We ran transition-state theory on ωB97M-V//r2SCAN+rVV10 with a CCSD(T) cluster correction on the reaction O-AlMe2* + H2O + H2O → O-AlMe(OH)* + CH4 + H2O (co-reactant's ligand exchange; following O-H* + AlMe3 → O-AlMe2* + CH4; the grafted Al is bonded to one O and one OH of the surface) on hydroxylated α-cristobalite SiO₂(101) with 4.9 single silanols per nm² (1.63 nm² cell) (remark: r2SCAN+rVV10 missed its lab check on barriers; other bonds change too) and found that its log10 of the rate constant in s⁻¹ from the adsorbed state at 100 °C is 3.2, its log10 of the rate constant in s⁻¹ from the adsorbed state at 200 °C is 5.2, its log10 of the rate constant in s⁻¹ from the adsorbed state at 300 °C is 6.6 and its log10 of the rate constant in s⁻¹ from the adsorbed state at 400 °C is 7.5. We ran transition-state theory on ωB97M-V//r2SCAN+rVV10 with a CCSD(T) cluster correction on the etch step (*Si)2(*SiH)SiF + HF(g) + H2O(g) → (*Si)2SiF2 + *SiH2 + H2O(g) (HF breaking the Si-Si dimer bond, with H2O as the proton's relay) on Si(100)-(2×1) passivated with one H per dimer atom (two per dimer) (1.18 nm² cell) (remark: r2SCAN+rVV10 missed its lab check on barriers) and found that its log10 of the rate constant (s⁻¹) from the adsorbed state at 25 °C is -8.8, its log10 of the rate constant (s⁻¹) from the adsorbed state at 250 °C is -0.3 and its log10 of the rate constant (s⁻¹) from the adsorbed state at 600 °C is 4.2. When the reaction SiH2* → SiH* + H* (decomposition of an adsorbed fragment; the group's H moves to a surface Ge atom that is bonded to its site) bridging neighbouring atoms of two dimers in one row (Ge and Ge) on otherwise unpassivated Si(001)-(2×1) with Ge in the topmost layer (2.36 nm² cell) is calculated with transition-state theory on rev-vdW-DF2//r2SCAN+rVV10 (remark: r2SCAN+rVV10 missed its lab check on barriers; the reference surface relaxed to a lower form), the log10 of the rate coefficient for crossing the barrier, in s⁻¹, at 400 °C is 5.0, the log10 of the rate coefficient for crossing the barrier, in s⁻¹, at 600 °C is 6.9, the log10 of the rate coefficient for crossing the barrier, in s⁻¹, at 800 °C is 8.1 and the log10 of the rate coefficient for crossing the barrier, in s⁻¹, at 1000 °C is 8.9. When the reaction H* + H* → H2(g) (recombinative desorption) at the two atoms of one dimer (Si-H and Si-H) on otherwise clean Si(001)-2×1, with one Ga atom in the nearest like top site that isn't bonded to the site (2.36 nm² cell) is calculated with transition-state theory on rev-vdW-DF2//r2SCAN+rVV10 (remark: r2SCAN+rVV10 missed its lab check on barriers), the log10 of the rate coefficient for crossing the barrier, in s⁻¹, at 400 °C is -4.0, the log10 of the rate coefficient for crossing the barrier, in s⁻¹, at 600 °C is 0.0, the log10 of the rate coefficient for crossing the barrier, in s⁻¹, at 800 °C is 2.6 and the log10 of the rate coefficient for crossing the barrier, in s⁻¹, at 1000 °C is 4.3.